DFT results

Task: estimate the B3LYP-D4/C-PCM with no outer waters result for aqueous [Cd(HSO4)(H2O)5]⁺ (octahedral, singlet, ligand bound by 1 sulfuryl O, protonated at sulfuryl O; ligand, in any protonation state: sulfate).
Answer: highest harmonic wavenumber 3824 cm-1

Q: What does B3LYP-D4/C-PCM with no outer waters give for aqueous [Mo(C2H4NO2)(H2O)4]²⁺ (octahedral, quartet, ligand bound by 1 amine N and 1 carboxyl O; ligand, in any protonation state: glycinate)?
A: The highest harmonic wavenumber is 3795 cm-1.

Task: estimate the B3LYP-D4/C-PCM with no outer waters result for [Ga(C₆H₁₂NO₄)(H₂O)₂]²⁺(aq) (octahedral, singlet, ligand bound by 2 alcohol OH, 1 amine N and 1 carboxyl O, protonated at coordinated alcohol O ×2; ligand, in any protonation state: bicinate).
Answer: highest harmonic wavenumber 3796 cm-1